Relaxed structures from a DFT study of these cases:
- N on O's site with added H near the interface of amorphous HfO2 on amorphous In2O3
- N on O's site near the interface of amorphous HfO2 on amorphous In2O3

They can include metastable forms and reference structures, such as a clean host or a free molecule. Learned potentials proposed many of the starting structures, and made any amorphous part.

A periodic cell (HHf40In52NO157, charge +5, net moment 1 μB), relaxed in r2SCAN:
251
Lattice="11 0 0 0 11 0 0 0 26.2338" pbc="T T T"
O 10.897 9.475 0.033
Hf 5.358 5.502 0.098
Hf 7.72 8.224 0.242
O 9.494 7.187 0.335
O 5.815 9.513 0.267
O 1.062 0.811 0.533
In 9.764 0.173 0.606
O 3.78 6.546 0.592
O 7.672 0.851 0.73
O 10.713 4.635 0.766
In 1.758 5.742 0.771
O 2.611 3.709 0.863
O 2.815 9.752 1.121
In 0.752 2.801 1.254
In 5.656 0.382 1.379
In 4.311 8.357 1.465
O 3.739 1.37 1.594
O 8.679 9.397 1.746
O 9.908 1.937 1.831
O 6.526 7.522 1.846
In 7.907 2.75 1.918
O 5.484 4.675 1.907
In 10.687 8.414 1.954
O 1.479 7.41 2.165
In 2.117 0.186 2.451
O 6.066 2.065 2.649
In 4.185 3.141 2.695
O 1.251 4.905 2.881
In 10.194 5.213 2.89
O 8.199 4.612 3.003
O 1.326 2.014 3.24
In 6.476 5.925 3.226
O 0.199 10.231 3.158
In 7.327 9.094 3.322
O 5.527 10.214 3.262
O 4.236 7.563 3.47
O 9.966 7.187 3.624
In 10.316 1.407 3.872
In 2.343 6.556 3.861
O 8.274 1.86 3.99
O 3.533 4.55 4.226
In 6.322 0.953 4.541
O 2.669 10.656 4.521
O 10.375 3.638 4.569
In 1.57 3.659 4.604
O 7.178 7.426 4.564
O 4.332 2.034 4.671
In 4.18 9.177 4.851
O 7.769 10.325 4.958
In 8.228 3.628 5.096
O 6.372 4.947 5.115
In 0.851 9.691 5.131
O 2.261 8.109 5.402
In 9.139 7.43 5.513
O 10.612 0.465 5.713
O 1.387 5.606 5.673
In 4.788 3.757 5.823
In 3.182 0.979 6.143
O 6.715 2.468 6.148
O 8.951 5.385 6.107
O 5.094 10.826 6.253
O 1.734 2.562 6.395
In 6.175 6.644 6.388
O 10.408 8.837 6.447
O 4.659 8.069 6.641
In 8.93 10.424 6.639
In 10.917 4.817 6.969
H 8.431 5.338 6.964
In 2.727 6.73 7.078
O 7.73 7.936 7.093
O 4.633 5.37 7.301
In 0.296 1.469 7.523
O 9.85 3.046 7.485
O 4.198 2.493 7.56
O 1.889 10.893 7.578
In 5.991 1.341 7.734
In 5.737 9.357 7.964
O 7.406 10.764 8.111
O 1.728 4.974 8.205
O 10.232 6.444 8.234
O 7.592 5.139 8.303
O 10.114 10.912 8.44
In 0.344 9.122 8.593
O 1.792 7.66 8.676
In 2.841 3.419 8.842
In 8.331 7.099 8.954
O 4.702 10.975 9.04
In 5.795 4.623 9.088
In 8.7 3.452 9.207
O 6.156 7.69 9.217
O 1.363 2.049 9.424
O 6.609 2.546 9.38
In 2.634 0.258 9.594
In 0.716 6 9.716
O 9.486 8.678 9.827
In 8.619 10.759 10.004
O 10.312 4.418 10.13
O 4.162 4.346 10.168
O 1.39 9.859 10.43
O 9.205 1.877 10.641
In 5.558 1.008 10.78
O 6.655 10.122 10.87
In 0.234 2.856 11.106
O 7.392 4.512 11.126
O 3.556 1.352 11.192
O 7.808 6.731 11.179
In 5.743 8.185 11.175
O 3.817 7.289 11.327
O 1.722 4.624 11.464
O 0.58 7.113 11.477
In 2.118 8.535 11.843
N 7.771 5.568 11.867
In 9.778 8.253 11.887
In 3.683 5.32 11.994
O 9.035 10.26 12.041
In 8.174 2.692 12.369
O 6.661 1.305 12.456
O 0.875 1.755 12.777
In 2.997 2.284 13.019
O 10.007 3.962 12.988
In 0.437 5.535 12.962
O 4.492 3.722 13.101
O 5.926 8.667 13.172
In 7.164 10.358 13.192
O 0.296 9.099 13.307
O 9.678 6.937 13.485
O 3.21 9.086 13.486
In 10.3 10.921 13.57
O 9.242 1.683 13.975
In 8.521 5.325 14.071
O 4.007 6.091 14.143
O 7.251 3.553 14.162
O 1.557 4.019 14.205
O 3.649 1.035 14.529
Hf 0.098 2.708 14.634
O 8.869 9.478 14.624
O 6.663 6.018 14.723
Hf 4.579 8.135 14.731
In 2.264 10.447 14.748
O 0.805 6.465 14.831
Hf 5.353 4.346 14.873
O 6.901 0.374 15.104
O 0.537 0.609 15.149
Hf 10.532 8.105 15.17
Hf 7.917 2.172 15.641
O 9.591 3.791 15.598
Hf 2.459 5.564 15.597
O 1.271 8.902 15.732
O 6.267 8.498 15.803
O 3.561 3.857 15.899
O 3.918 9.782 15.994
Hf 4.901 0.633 16.185
O 5.899 2.631 16.207
O 9.063 6.448 16.152
O 3.401 7.242 16.327
Hf 8.071 10.048 16.489
O 9.156 0.832 16.551
O 0.804 2.545 16.608
Hf 7.033 6.857 16.61
O 5.613 5.34 16.83
O 10.018 9.289 16.894
Hf 0.103 0.802 17.428
Hf 9.337 4.743 17.389
O 1.792 5.095 17.413
Hf 2.277 8.535 17.444
O 8.035 3.205 17.491
O 6.264 10.757 17.454
O 3.602 1.158 17.569
Hf 2.551 3.13 17.666
O 7.816 8.371 17.793
O 1.479 10.397 17.927
Hf 6.231 3.96 18.076
O 0.667 7.49 18.13
O 7.649 5.597 18.312
O 4.392 3.373 18.555
O 10.622 4.472 18.805
O 8.492 10.387 18.795
O 1.491 1.692 18.926
Hf 9.93 8.63 18.872
O 10.076 1.57 19.039
Hf 6.564 9.692 19.128
O 3.204 9.052 19.217
Hf 2.919 0.152 19.399
Hf 1.223 5.84 19.414
O 5.836 7.839 19.407
O 2.127 3.893 19.643
O 3.154 6.299 19.601
O 9.044 7.199 19.916
O 4.972 10.765 19.878
O 6.088 4.484 20.111
Hf 0.23 2.935 20.158
Hf 7.118 6.416 20.299
O 10.478 9.906 20.301
Hf 8.941 0.59 20.433
Hf 4.069 3.642 20.524
O 7.2 1.788 20.577
Hf 4.03 7.675 20.584
O 0.494 7.433 20.668
O 3.624 1.684 20.813
O 7.19 10.216 21.051
O 0.29 4.903 21.201
O 1.923 10.713 21.202
O 8.437 5.116 21.291
O 9.574 2.481 21.35
Hf 5.625 0.762 21.543
O 5.477 6.681 21.623
Hf 7.47 3.463 21.829
Hf 0.842 9.084 21.791
Hf 9.891 6.522 21.86
O 1.054 2.451 22.018
O 3.188 4.724 21.955
O 7.817 7.57 22.017
O 5.373 2.835 22.14
O 2.766 8.005 22.117
O 9.309 0.122 22.387
O 10.007 8.51 22.683
O 4.256 10.866 22.704
Hf 2.479 1.034 22.804
Hf 8.051 9.549 22.894
Hf 1.309 4.421 23.048
O 6.494 4.756 23.209
Hf 10.237 1.757 23.299
O 0.553 6.399 23.267
O 6.769 0.299 23.488
O 8.236 2.757 23.51
Hf 4.448 4.366 23.543
Hf 6.607 6.754 23.482
O 6.199 8.784 23.701
O 0.811 0.52 23.795
O 2.985 2.802 23.768
O 9.075 6.273 23.938
O 1.155 8.951 23.891
Hf 2.63 7.269 24.094
O 10.805 3.61 24.163
O 4.678 6.343 24.204
O 2.542 5.207 24.449
Hf 5.025 10.267 24.53
Hf 10.459 7.838 24.734
O 3.138 0.417 24.828
O 8.601 9.049 24.836
O 9.34 1.07 25.014
O 3.521 8.887 24.958
Hf 7.413 1.726 25.056
In 9.351 4.713 25.334
O 4.958 3.799 25.43
Hf 1.783 10.106 25.549
O 5.463 1.103 25.56
O 6.898 6.569 25.587
O 1.226 7.227 25.647
In 3.529 2.233 25.825
O 7.828 3.526 26.138

A periodic cell (HHf40In52NO157, charge +5, net moment 1 μB), relaxed in r2SCAN:
251
Lattice="11 0 0 0 11 0 0 0 26.2338" pbc="T T T"
O 10.888 9.516 0
Hf 5.6 5.316 0.204
Hf 7.758 8.218 0.236
O 9.546 7.189 0.272
O 5.836 9.456 0.301
O 10.98 4.582 0.441
In 1.819 5.672 0.493
O 3.952 6.338 0.543
In 9.816 0.235 0.628
O 1.104 0.863 0.559
O 7.705 0.927 0.762
O 2.749 3.664 1
O 2.733 9.659 1.114
In 4.242 8.261 1.212
In 5.739 0.323 1.429
In 0.78 2.913 1.421
O 3.809 1.259 1.625
O 8.72 9.443 1.697
O 9.947 1.967 1.9
O 6.812 7.411 1.903
In 10.722 8.338 1.868
In 7.955 2.787 2.002
O 5.69 4.57 2.02
O 1.441 7.164 2.056
In 2.128 0.151 2.421
O 6.117 2.007 2.724
In 4.238 3.067 2.69
O 1.065 4.67 2.94
O 8.385 4.58 3.104
O 0.223 10.181 3.084
O 4.247 7.49 3.225
O 1.397 1.913 3.335
In 6.682 5.874 3.305
In 7.478 9.025 3.337
O 5.664 10.169 3.331
In 10.258 5.356 3.616
In 2.429 6.372 3.688
O 10.013 7.477 3.77
In 10.357 1.36 3.917
O 8.325 1.839 4.08
O 3.554 4.505 4.162
O 2.69 10.503 4.489
In 6.4 0.897 4.586
In 4.216 9.024 4.634
O 4.308 2.006 4.727
In 1.668 3.521 4.689
O 7.159 7.438 4.689
O 10.508 3.376 4.889
In 0.805 9.471 4.981
O 7.878 10.23 5.027
O 6.434 4.887 5.177
O 2.272 7.952 5.224
In 8.296 3.574 5.296
O 1.352 5.508 5.561
O 10.774 0.396 5.727
O 9.236 5.466 5.67
In 9.052 7.505 5.72
In 4.812 3.734 5.805
In 3.198 0.78 6.086
O 6.764 2.406 6.185
O 5.168 10.913 6.29
In 6.14 6.563 6.454
O 4.712 8.125 6.465
O 10.439 8.846 6.531
O 1.989 2.495 6.574
In 9.043 10.524 6.666
In 10.814 4.77 6.892
In 2.637 6.648 6.929
O 4.47 5.438 7.177
O 7.552 7.861 7.377
In 0.36 1.452 7.541
O 9.807 2.962 7.514
O 1.942 10.85 7.647
In 6.034 1.319 7.777
O 4.519 2.81 7.761
In 5.76 9.389 7.803
O 1.603 4.929 8.119
O 10.264 6.427 8.139
O 7.461 10.731 8.107
O 7.456 5.04 8.315
O 10.172 10.917 8.492
O 1.85 7.611 8.605
In 0.419 9.118 8.575
In 2.768 3.401 8.69
O 4.715 0.001 9.023
In 5.683 4.322 9.012
In 8.449 6.847 8.99
In 8.667 3.409 9.213
H 4.43 7.557 9.208
O 5.372 7.798 9.197
O 1.366 2.043 9.459
O 6.685 2.394 9.499
In 2.65 0.252 9.646
In 0.738 5.989 9.675
O 9.484 8.586 9.802
In 8.632 10.712 9.986
O 4.025 4.393 10.099
O 10.227 4.493 10.121
O 1.406 9.814 10.432
O 9.243 1.883 10.673
In 5.575 0.869 10.807
O 6.694 9.991 10.829
O 7.473 6.703 11.011
In 0.2 2.909 11.093
O 7.307 4.456 11.14
O 3.582 1.22 11.282
In 5.704 8.163 11.264
O 1.654 4.627 11.443
O 0.597 7.116 11.441
O 3.774 7.271 11.395
N 7.553 5.569 11.81
In 9.844 8.303 11.852
In 2.108 8.54 11.906
In 3.638 5.28 11.967
O 9.064 10.28 12.018
In 8.144 2.665 12.365
O 6.689 1.212 12.462
O 0.851 1.78 12.768
In 0.398 5.559 12.94
In 2.987 2.258 13.021
O 9.958 4.002 12.968
O 4.462 3.718 13.091
O 5.923 8.689 13.229
O 0.304 9.124 13.289
In 7.223 10.32 13.253
O 9.625 6.976 13.421
O 3.218 9.122 13.518
In 10.35 10.982 13.511
O 9.234 1.701 13.972
In 8.478 5.354 14.013
O 7.219 3.569 14.134
O 1.528 4.051 14.191
O 4.003 6.094 14.157
O 3.643 1.06 14.561
Hf 0.079 2.74 14.636
O 8.869 9.521 14.618
O 6.659 6.046 14.726
O 0.778 6.502 14.789
Hf 4.56 8.15 14.771
In 2.263 10.478 14.788
Hf 5.325 4.382 14.869
O 6.899 0.402 15.129
O 0.53 0.639 15.14
Hf 10.503 8.135 15.163
Hf 7.904 2.211 15.634
O 9.569 3.824 15.576
Hf 2.426 5.583 15.577
O 1.249 8.918 15.714
O 6.243 8.525 15.834
O 3.541 3.889 15.892
O 3.9 9.802 16.034
O 9.07 6.494 16.128
Hf 4.903 0.662 16.201
O 5.886 2.663 16.207
O 3.366 7.257 16.325
Hf 8.077 10.102 16.509
O 9.15 0.882 16.553
O 0.788 2.576 16.599
Hf 7.037 6.89 16.613
O 5.608 5.373 16.823
O 10.024 9.345 16.884
Hf 0.09 0.836 17.43
Hf 9.335 4.777 17.368
O 1.756 5.116 17.391
Hf 2.255 8.565 17.434
O 8.028 3.243 17.478
O 6.26 10.787 17.471
O 3.608 1.201 17.581
Hf 2.539 3.164 17.669
O 7.847 8.403 17.785
O 1.48 10.439 17.9
Hf 6.223 3.994 18.07
O 0.641 7.514 18.102
O 7.654 5.628 18.297
O 4.378 3.428 18.549
O 10.604 4.501 18.797
O 8.484 10.427 18.787
O 1.48 1.728 18.916
Hf 9.921 8.657 18.858
O 10.065 1.603 19.039
Hf 6.563 9.716 19.133
O 3.184 9.092 19.192
O 5.838 7.856 19.339
Hf 2.915 0.19 19.391
Hf 1.203 5.868 19.397
O 2.117 3.929 19.639
O 3.136 6.33 19.559
O 9.033 7.239 19.918
O 4.961 10.765 19.892
O 6.086 4.51 20.104
Hf 0.217 2.965 20.158
Hf 7.122 6.443 20.286
O 10.478 9.947 20.27
Hf 8.926 0.628 20.435
Hf 4.065 3.683 20.527
Hf 4.031 7.709 20.518
O 7.185 1.825 20.583
O 0.482 7.46 20.63
O 3.642 1.719 20.788
O 7.187 10.251 21.049
O 0.28 4.935 21.191
O 1.915 10.77 21.188
O 8.425 5.144 21.287
O 9.561 2.508 21.35
Hf 5.615 0.797 21.541
O 5.477 6.726 21.554
Hf 0.841 9.122 21.738
Hf 7.449 3.5 21.842
Hf 9.886 6.547 21.857
O 1.07 2.479 21.99
O 3.18 4.752 21.973
O 7.803 7.592 22.021
O 2.775 8.072 22.04
O 5.354 2.874 22.148
O 9.304 0.145 22.382
O 10.012 8.541 22.646
O 4.248 10.909 22.711
Hf 2.457 1.069 22.816
Hf 8.053 9.571 22.893
Hf 1.3 4.444 23.03
O 6.466 4.797 23.221
O 0.616 6.463 23.228
Hf 10.214 1.789 23.303
Hf 6.519 6.809 23.448
O 6.762 0.346 23.502
O 8.194 2.786 23.523
Hf 4.427 4.388 23.575
O 6.188 8.838 23.677
O 0.798 0.595 23.819
O 2.959 2.827 23.804
O 1.183 9.041 23.81
O 9.155 6.303 23.92
O 10.74 3.665 24.018
O 4.589 6.405 24.023
Hf 2.641 7.315 23.996
O 2.493 5.234 24.51
Hf 5.032 10.315 24.518
Hf 10.484 7.881 24.685
O 3.139 0.412 24.835
O 8.616 9.064 24.809
O 9.329 1.144 25.041
O 3.556 8.879 24.973
Hf 7.397 1.782 25.092
In 9.402 4.753 25.339
O 4.984 3.752 25.434
O 6.86 6.616 25.539
Hf 1.771 10.093 25.542
O 5.479 1.077 25.611
O 1.309 7.393 25.6
In 3.503 2.192 25.877
O 7.778 3.656 26.19

A periodic cell (HHf40In52NO157, charge +4), relaxed in r2SCAN:
251
Lattice="11 0 0 0 11 0 0 0 26.2338" pbc="T T T"
O 10.897 9.467 0.023
Hf 5.352 5.52 0.092
Hf 7.716 8.221 0.239
O 5.821 9.512 0.242
O 9.492 7.178 0.319
O 1.057 0.808 0.517
In 9.769 0.167 0.608
O 3.772 6.568 0.568
O 7.674 0.84 0.72
O 2.607 3.712 0.843
O 10.713 4.634 0.753
In 1.758 5.747 0.788
O 2.821 9.756 1.105
In 0.75 2.802 1.243
In 5.652 0.379 1.368
In 4.311 8.363 1.489
O 3.733 1.369 1.574
O 8.674 9.384 1.734
O 9.904 1.937 1.816
O 6.5 7.508 1.812
In 7.903 2.744 1.913
O 5.47 4.671 1.885
In 10.691 8.41 1.957
O 1.497 7.423 2.164
In 2.114 0.185 2.445
O 6.057 2.062 2.631
In 4.177 3.137 2.684
O 1.244 4.909 2.865
In 10.186 5.205 2.886
O 8.19 4.61 2.977
O 0.19 10.235 3.134
O 1.32 2.018 3.219
In 6.472 5.918 3.202
O 5.508 10.199 3.224
In 7.321 9.105 3.317
O 4.24 7.556 3.481
O 9.969 7.178 3.608
In 10.309 1.415 3.865
In 2.338 6.557 3.87
O 8.263 1.864 3.975
O 3.52 4.55 4.201
In 6.305 0.958 4.537
O 10.364 3.642 4.55
O 7.194 7.421 4.526
O 2.656 10.662 4.504
In 1.564 3.658 4.593
O 4.322 2.035 4.652
In 4.16 9.184 4.854
O 7.74 10.338 4.948
In 8.213 3.626 5.091
O 6.357 4.942 5.083
In 0.837 9.698 5.124
O 2.245 8.116 5.398
In 9.143 7.421 5.507
O 10.598 0.464 5.697
O 1.381 5.602 5.663
In 4.766 3.76 5.802
In 3.176 0.98 6.141
O 6.702 2.475 6.147
O 8.923 5.379 6.107
O 5.08 10.842 6.24
In 6.148 6.669 6.32
O 1.729 2.549 6.369
O 10.39 8.839 6.437
O 4.644 8.088 6.645
In 8.912 10.426 6.631
In 10.91 4.815 6.955
H 8.415 5.332 6.972
In 2.708 6.736 7.082
O 7.693 7.942 7.068
O 4.617 5.397 7.253
In 0.294 1.461 7.511
O 9.854 3.041 7.47
O 4.205 2.533 7.575
O 1.879 10.883 7.573
In 5.98 1.339 7.737
In 5.736 9.356 7.961
O 7.395 10.763 8.115
O 1.712 4.962 8.215
O 10.216 6.443 8.211
O 7.611 5.132 8.353
O 10.099 10.916 8.435
In 0.343 9.14 8.585
O 1.778 7.662 8.688
In 2.828 3.415 8.894
In 8.316 7.118 8.919
In 5.75 4.579 8.955
O 4.697 10.974 9.057
In 8.713 3.427 9.187
O 6.192 7.726 9.278
O 1.34 2.035 9.424
O 6.608 2.556 9.39
In 2.631 0.253 9.597
In 0.681 6.009 9.701
O 9.462 8.666 9.845
In 8.61 10.759 10.002
O 4.192 4.371 10.168
O 10.279 4.43 10.178
O 1.357 9.881 10.446
O 9.204 1.88 10.666
In 5.549 1.076 10.789
O 6.633 10.181 10.914
In 0.236 2.839 11.099
O 3.536 1.391 11.199
O 7.844 6.649 11.245
In 5.605 8.321 11.156
O 7.39 4.535 11.252
O 3.769 7.309 11.327
O 1.737 4.576 11.485
O 0.577 7.097 11.486
In 2.092 8.551 11.845
N 7.811 5.555 11.9
In 9.794 8.264 11.899
In 3.694 5.326 11.979
O 9.033 10.27 12.054
In 8.201 2.658 12.413
O 6.639 1.335 12.496
O 0.844 1.739 12.804
In 2.988 2.313 13.028
O 10.003 3.975 13.041
In 0.455 5.526 12.957
O 4.513 3.736 13.112
O 5.926 8.662 13.172
In 7.158 10.37 13.186
O 0.306 9.102 13.317
O 9.681 6.94 13.501
O 3.215 9.098 13.488
In 10.328 10.941 13.547
O 9.249 1.678 14.019
O 7.273 3.553 14.201
O 1.573 4.001 14.22
In 8.58 5.309 14.157
O 4.023 6.098 14.154
O 3.648 1.053 14.542
O 8.884 9.477 14.637
Hf 0.107 2.703 14.656
O 6.692 6.011 14.725
Hf 4.576 8.137 14.724
O 0.812 6.455 14.837
In 2.272 10.457 14.751
Hf 5.369 4.347 14.874
O 6.908 0.372 15.118
O 0.536 0.598 15.173
Hf 10.545 8.112 15.168
O 9.606 3.783 15.644
Hf 2.472 5.562 15.599
Hf 7.918 2.165 15.671
O 1.287 8.9 15.732
O 6.259 8.492 15.806
O 3.573 3.858 15.909
O 3.919 9.784 16.005
Hf 4.905 0.631 16.187
O 5.902 2.63 16.227
O 9.072 6.44 16.174
O 3.408 7.238 16.335
Hf 8.086 10.045 16.489
O 9.16 0.828 16.577
O 0.818 2.535 16.622
Hf 7.03 6.859 16.61
O 5.615 5.345 16.832
O 10.039 9.296 16.904
Hf 0.113 0.788 17.433
Hf 9.333 4.743 17.421
O 1.8 5.09 17.416
Hf 2.289 8.532 17.444
O 8.034 3.201 17.522
O 6.272 10.753 17.458
O 3.612 1.155 17.578
Hf 2.559 3.126 17.667
O 7.83 8.368 17.787
O 1.49 10.391 17.936
Hf 6.228 3.962 18.078
O 0.678 7.485 18.131
O 7.641 5.599 18.32
O 4.397 3.366 18.561
O 10.634 4.468 18.816
O 8.501 10.378 18.802
O 1.501 1.684 18.934
Hf 9.943 8.626 18.874
O 10.086 1.566 19.044
Hf 6.573 9.688 19.125
O 3.217 9.049 19.218
Hf 2.93 0.147 19.401
Hf 1.235 5.836 19.415
O 5.845 7.834 19.399
O 2.136 3.889 19.643
O 3.163 6.3 19.598
O 9.052 7.192 19.909
O 4.982 10.759 19.881
O 6.09 4.479 20.116
Hf 0.242 2.927 20.161
Hf 7.122 6.412 20.301
O 10.489 9.903 20.301
Hf 8.948 0.587 20.433
Hf 4.077 3.631 20.529
O 7.208 1.783 20.574
Hf 4.037 7.674 20.585
O 0.499 7.43 20.665
O 3.629 1.677 20.816
O 7.197 10.211 21.049
O 0.301 4.899 21.202
O 1.931 10.706 21.202
O 8.447 5.108 21.28
O 9.582 2.478 21.35
Hf 5.637 0.754 21.549
O 5.483 6.682 21.618
Hf 7.478 3.458 21.825
Hf 0.849 9.079 21.793
O 3.196 4.722 21.947
Hf 9.898 6.516 21.858
O 1.062 2.447 22.017
O 7.825 7.564 22.01
O 5.382 2.826 22.141
O 2.769 7.999 22.115
O 9.316 0.118 22.384
O 10.011 8.506 22.678
O 4.261 10.859 22.698
Hf 2.488 1.03 22.802
Hf 8.056 9.546 22.89
Hf 1.315 4.417 23.046
O 6.5 4.757 23.191
Hf 10.242 1.754 23.3
O 0.557 6.395 23.263
O 6.775 0.294 23.478
O 8.24 2.749 23.504
Hf 4.456 4.369 23.539
Hf 6.617 6.753 23.48
O 6.199 8.781 23.681
O 0.816 0.515 23.787
O 2.991 2.802 23.76
O 9.077 6.266 23.924
O 1.157 8.946 23.889
Hf 2.632 7.267 24.099
O 10.808 3.609 24.156
O 4.686 6.347 24.194
O 2.554 5.205 24.435
Hf 5.029 10.26 24.53
Hf 10.46 7.835 24.734
O 3.142 0.418 24.819
O 8.597 9.04 24.826
O 3.522 8.891 24.942
O 9.346 1.06 25.008
Hf 7.419 1.722 25.055
In 9.352 4.719 25.336
O 4.962 3.81 25.423
O 5.466 1.107 25.546
Hf 1.784 10.11 25.546
O 6.909 6.559 25.571
O 1.224 7.215 25.641
In 3.535 2.238 25.817
O 7.835 3.515 26.125

A periodic cell (HHf40In52NO157, charge +5, net moment 1 μB), relaxed in r2SCAN:
251
Lattice="11 0 0 0 11 0 0 0 26.2338" pbc="T T T"
Hf 7.693 8.136 0.17
O 5.815 9.482 0.246
Hf 5.528 5.462 0.26
O 9.493 7.162 0.293
O 1.033 0.768 0.544
O 10.905 4.548 0.462
In 1.795 5.59 0.452
In 9.752 0.187 0.604
O 3.835 6.409 0.574
O 7.681 0.883 0.724
O 2.657 3.62 0.962
In 0.703 2.784 1.223
O 2.663 9.536 1.187
In 4.332 8.285 1.341
In 5.702 0.341 1.365
O 3.749 1.23 1.571
O 6.444 7.237 1.629
O 8.605 9.373 1.646
O 9.859 1.954 1.858
In 10.616 8.366 1.861
In 7.886 2.849 1.984
O 5.563 4.579 2.04
O 1.425 7.18 2.058
In 2.091 0.136 2.436
O 6.075 2.003 2.645
In 4.174 3.042 2.643
O 1.037 5.029 2.868
O 8.16 4.674 3.121
O 0.16 10.189 3.057
O 1.326 2.014 3.194
O 5.54 10.167 3.233
In 7.389 9.166 3.278
In 6.335 5.979 3.391
O 4.272 7.479 3.38
In 10.08 5.378 3.505
O 9.983 7.48 3.699
In 2.447 6.445 3.793
In 10.28 1.462 3.88
O 8.244 1.977 4.085
O 3.509 4.486 4.121
In 6.316 0.943 4.545
O 7.064 7.573 4.479
O 2.623 10.565 4.494
O 4.31 1.967 4.642
In 1.591 3.614 4.561
O 10.449 3.512 4.715
In 4.208 9.066 4.816
O 7.808 10.385 4.928
In 0.737 9.564 5.002
O 2.232 8.054 5.239
In 8.148 3.694 5.286
O 6.311 4.998 5.341
O 9.186 5.531 5.644
O 1.369 5.569 5.564
In 8.864 7.561 5.567
O 10.678 0.499 5.675
In 4.739 3.655 5.812
In 3.151 0.87 6.103
O 6.657 2.402 6.212
O 5.051 10.676 6.196
O 1.834 2.586 6.371
O 10.27 8.903 6.443
In 8.948 10.61 6.607
O 4.578 7.863 6.658
In 10.8 4.88 6.805
In 5.999 6.271 7.043
In 2.612 6.727 6.952
O 4.14 5.153 7.234
O 7.507 7.811 7.167
In 0.315 1.624 7.477
O 4.171 2.298 7.55
O 9.801 3.16 7.563
O 1.82 10.909 7.579
In 5.972 1.277 7.83
In 5.711 9.283 7.819
O 7.397 10.707 8.076
O 1.481 5.008 8.181
O 1.385 7.672 8.328
O 10.084 0.135 8.396
O 9.784 5.987 8.448
In 2.957 3.669 8.541
In 0.334 9.392 8.501
O 7.181 5.095 8.558
O 4.66 10.804 9.048
In 8.182 7.192 9.089
O 6.043 7.741 9.238
O 1.506 2.184 9.305
In 8.991 4.005 9.328
In 2.65 0.353 9.53
In 0.555 6.189 9.592
O 6.474 2.117 9.68
O 9.561 8.773 9.705
O 3.48 7.171 9.878
In 6.043 4.121 9.989
In 8.642 10.919 9.967
O 4.098 4.457 10.163
O 1.397 9.92 10.354
O 9.341 1.995 10.57
O 10.553 4.586 10.578
In 5.396 0.737 10.88
In 0.409 2.752 11.02
O 6.787 10.191 10.952
N 3.75 7.322 11.061
In 6.053 8.219 11.209
O 3.46 1.194 11.335
O 7.635 4.306 11.306
O 7.91 7.136 11.308
O 0.688 7.08 11.455
O 1.884 4.232 11.817
In 9.736 8.282 11.796
In 1.923 8.726 11.939
O 9.081 10.356 12.017
In 3.667 5.22 12.089
In 8.369 2.624 12.374
O 6.604 1.293 12.546
O 0.78 1.684 12.797
In 0.37 5.439 12.89
In 8.153 5.586 12.984
In 2.883 2.37 13.066
O 4.604 3.611 13.066
H 6.15 1.83 13.219
O 9.879 4.018 13.154
O 5.853 8.74 13.157
O 0.254 9.089 13.242
In 7.289 10.269 13.302
O 9.679 6.924 13.406
O 3.191 9.11 13.465
In 10.395 10.953 13.518
O 9.225 1.609 14.014
O 4.012 6.101 14.028
O 7.189 3.388 14.14
O 1.532 3.94 14.337
O 3.667 1.075 14.532
O 6.781 5.964 14.472
O 8.874 9.427 14.621
Hf 0.046 2.695 14.701
O 0.88 6.466 14.683
Hf 4.544 8.151 14.741
Hf 5.452 4.298 14.831
In 2.29 10.485 14.807
O 6.908 0.371 15.105
Hf 10.525 8.005 15.145
O 0.535 0.581 15.176
Hf 2.462 5.523 15.559
Hf 7.951 2.22 15.699
O 6.279 8.438 15.707
O 1.272 8.865 15.677
O 9.596 3.62 15.76
O 3.624 3.873 15.874
O 3.939 9.781 15.988
Hf 4.931 0.662 16.19
O 9.249 6.513 16.222
O 5.912 2.628 16.251
O 3.409 7.215 16.276
Hf 7.199 6.842 16.418
Hf 8.106 10.067 16.499
O 9.163 0.823 16.579
O 0.848 2.484 16.634
O 5.739 5.383 16.648
O 10.057 9.316 16.883
Hf 0.112 0.764 17.438
Hf 9.355 4.752 17.378
O 1.78 5.076 17.366
Hf 2.277 8.517 17.402
O 6.267 10.735 17.435
O 3.641 1.18 17.581
O 8.005 3.218 17.581
Hf 2.565 3.116 17.658
O 7.808 8.36 17.718
O 1.545 10.397 17.861
Hf 6.225 4.028 18.028
O 0.686 7.477 18.096
O 7.633 5.654 18.238
O 4.391 3.451 18.538
O 10.632 4.463 18.798
Hf 9.942 8.61 18.83
O 8.494 10.357 18.785
O 1.505 1.666 18.938
O 10.084 1.555 19.039
Hf 6.564 9.679 19.109
O 3.206 9.038 19.174
Hf 2.936 0.145 19.384
Hf 1.226 5.825 19.386
O 5.84 7.849 19.388
O 2.129 3.885 19.628
O 3.162 6.269 19.564
O 9.052 7.191 19.889
O 4.975 10.745 19.872
Hf 0.237 2.918 20.142
O 6.12 4.482 20.08
Hf 7.135 6.413 20.237
O 10.514 9.899 20.239
Hf 8.932 0.589 20.419
Hf 4.086 3.664 20.521
Hf 4.031 7.668 20.523
O 7.205 1.786 20.587
O 0.502 7.418 20.622
O 3.664 1.696 20.772
O 7.189 10.22 21.032
O 0.293 4.896 21.187
O 1.94 10.722 21.188
O 9.579 2.47 21.342
O 8.437 5.117 21.268
Hf 5.623 0.773 21.524
O 5.467 6.646 21.53
Hf 0.847 9.082 21.733
Hf 7.464 3.474 21.822
Hf 9.902 6.51 21.831
O 1.088 2.442 21.985
O 3.194 4.713 21.984
O 7.801 7.566 21.99
O 5.374 2.843 22.136
O 2.781 8.043 22.054
O 9.318 0.099 22.359
O 10.013 8.5 22.632
O 4.251 10.898 22.708
Hf 2.465 1.031 22.808
Hf 8.044 9.537 22.864
Hf 1.317 4.414 23.013
O 6.471 4.76 23.196
O 0.646 6.432 23.21
Hf 10.233 1.748 23.277
Hf 6.492 6.778 23.384
O 6.777 0.308 23.489
O 8.229 2.786 23.518
Hf 4.455 4.358 23.592
O 6.163 8.807 23.645
O 0.805 0.544 23.797
O 2.998 2.785 23.796
O 1.158 8.991 23.828
O 9.204 6.25 23.895
O 10.787 3.603 24.038
O 4.576 6.384 24.03
Hf 2.627 7.28 24.008
O 2.483 5.192 24.52
Hf 5.018 10.282 24.507
Hf 10.463 7.833 24.676
O 8.583 8.996 24.783
O 3.12 0.373 24.865
O 9.339 1.093 25.008
O 3.525 8.866 24.958
Hf 7.412 1.745 25.061
In 9.367 4.676 25.274
O 6.896 6.529 25.425
O 4.957 3.84 25.495
Hf 1.764 10.034 25.548
O 5.463 1.107 25.551
O 1.266 7.334 25.622
In 3.542 2.2 25.836
O 7.801 3.582 26.17
O 10.847 9.47 26.23
